Within r²SCAN, ZnInGeAs3 in I-42d is found to have a calculated least direct gap of 0.24 eV.
Within r²SCAN, monoclinic Ba₆La₂Al₄O₁₅ in Cc is found to have a net moment of 0.00 μB per atom.
Within GGA-PBEsol, cubic Ca₃Ir₄Ge₄(411) surface in I-43m is found to have a surface energy of 1.42 J/m².
Within r2SCAN+rVV10, cubic Ni₃Bi₂S₂(310) surface in I2₁3 (no spin) is found to have a surface energy of 0.89 J/m².
triclinic NaC₅H₂O₅N₃·2H₂O in P-1 was studied in DD-RSH-CAM, where its calculated band gap by DD-RSH-CAM equals 5.52 eV.
TiFeCoAl in F-43m was studied in r²SCAN, where its energy of formation equals -0.47 eV per atom.
paraelectric thiourea (CH₄N₂S) was studied in HSE, where its calculated least direct gap equals 4.46 eV.
Within RPBE, the (001) surface of NbRuB in Pmma (slab: large) is found to have an adsorption energy of H by RPBE of -0.69 eV.